First-principles data

With r2SCAN meta-GGA, we obtain for monoclinic TlGeTe3 [P21/m] a DOS near E_F (about ±0.2 eV) of 0.370 states/eV per atom.
Calculations on triclinic Pd10SeS7 [P1] (-2% [010] uniaxial strain) with HSE06 hybrid DFT yield a DOS near E_F (about ±0.4 eV) of 0.319 states/eV per atom.
With HSE06 hybrid DFT, we obtain for trigonal BaLuP2O8 [P-3m1] a cell volume per atom of 15.9 Å³/atom.
Calculations on monoclinic K2Ag2TiS4 [C2] with OFR2 yield a DOS near E_F (about ±0.4 eV) of 0.193 states/eV per atom, a spin polarization ratio near the Fermi energy of 32.69 % and a largest atomic spin magnetic moment of 0.201 μB.